Simulation summary

According to DFT-PBEsol, Zn7InS8 in P3m1 (middle pair) (remark: doubtful: the moment doesn't fit the electron count, so bands are partly filled on this k-mesh) has a net magnetic moment of the simulation cell (spin only) of 1.071 μ_B and a highest spin moment of any atom of 0.108 μ_B. At the DFT-HSE06 level, Sb4Se3Te2S in Cm (remark: doubtful: the step to a band edge, which was taken from another method's bands, may not hold here) shows a calculated energy band gap of 0.23 eV. At the DFT (LDA) level, the (110) face of LiSn in P2/m, #10 (5.4 Å film) (remark: doubtful: it includes the strain energy of another functional's geometry) shows a specific surface energy of 0.60 J/m2. At the DFT-PBE level, AlB3N4 in P63mc shows a calculated energy band gap of 5.03 eV. At the DFT-PBEsol level, a (110) film of ScAg (about 10 Å thick) shows an electron work function of 3.65 eV. At the DFT-PBE level, ordered Mg₀.₅Cd₀.₅In₂O₄ in F4̄3m, #216 shows an ε_∞ (isotropic average) of 4.501, an orientationally averaged refractive index in the long-wavelength limit of 2.122 and a birefringence (n_e − n_o) of 0.000. According to PET-OMat-S+D3(BJ) (machine-learned potential), a sheet of Ga2TeSe in P3m1 (1 layer) has a formation enthalpy of -0.34 eV atom⁻¹. According to SevenNet-l3i5 (machine-learned potential), PbSn₃Te₄ in Pm3̄m, #221 has a Hill-averaged shear modulus G_H of 21.92 GPa, a VRH-averaged elastic modulus E of 55.26 GPa, a mixing energy relative to SnTe and PbTe in the Fm3̄m structure of 2.642 meV/atom, a Poisson's ratio (Voigt–Reuss–Hill average) of 0.261, an isotropic aggregate V_P of 3.194 km s⁻¹ and a transverse acoustic velocity v_T in polycrystalline form of 1.818 km s⁻¹. At the PET-OMat-S (machine-learned potential) level, the (010) face of Ge₅Sn in Imm2, #44 (6.2 Å film, hydrogen-capped) shows a γ (relative to bulk and molecular H₂) of 0.252 J/m2. At the WC level, a neutral missing Al atom (next to 1 As and 3 P) in Al₂As₂GaP in P3m1, #156 (24-atom cell, from the pure elements) (remark: doubtful: it includes the strain energy of another functional's geometry) shows an E_form of 4.34 eV. At the DFT-PBE level, a neutral missing Sn atom in rutile O₂Sn (under +3% of biaxial strain in the (001) plane, 24-atom cell) shows a net magnetic moment of the simulation cell (spin only) of 3.997 μ_B and a highest spin moment of any atom of 0.362 μ_B. At the SCAN level, CHf₄N₃ in Pm3̄m, #221 shows a DOS within ~0.4 eV of E_F of 0.269 states/eV per atom.